- Cd₂Pd₅Mg (I4/mmm, #139), with the lattice vectors of MgPd₅Zn₂: r2SCAN meta-GGA average nearest-neighbor distance 2.668 Å, average Cd-site bond length (12 nearest neighbors) 2.779 Å
- YNi2Zn (Pmma), +1.2% shear strain between [100] and [001]: r2SCAN meta-GGA average nearest-neighbor distance 2.508 Å, shortest bond length from Ni to its first coordination sphere 2.436 Å, longest Ni bond length in the first coordination shell 2.909 Å
- ordered Cs₂KSb₀.₅P₀.₅ (P-6m2, #187), +2% [0001] uniaxial strain, lateral dimensions fixed: HSE06 hybrid DFT average nearest-neighbor distance 3.686 Å, shortest bond length from Cs to its first coordination sphere 3.791 Å, longest Cs bond length in the first coordination shell 4.121 Å
- indium bismuthide (P4₂/mnm, #136), with the lattice vectors of InSb: r2SCAN meta-GGA average nearest-neighbor distance 2.821 Å, average Bi-site bond length (4 nearest neighbors) 2.846 Å
- wurtzite cadmium selenide, shear strain of +4.5% between the [11-20] and [0001] directions: HSE06 hybrid DFT average nearest-neighbor distance 2.655 Å, shortest bond length from Cd to its first coordination sphere 2.655 Å, longest Cd bond length in the first coordination shell 2.666 Å
- Cr₂Ta₅ (C2/m, #12), with the lattice vectors of Ta₅Mo₂: r2SCAN meta-GGA average nearest-neighbor distance 2.711 Å, average Cr-site bond length (8 nearest neighbors) 2.747 Å
- MnInGe (I4mm), on the lattice of MnAlGe: r2SCAN meta-GGA average nearest-neighbor distance 2.463 Å, average In-site bond length (10 nearest neighbors) 2.611 Å
- Ruddlesden-Popper FeSr₂O₄, 90° magnetic spiral: DFT (PBEsol) average nearest-neighbor distance 2.071 Å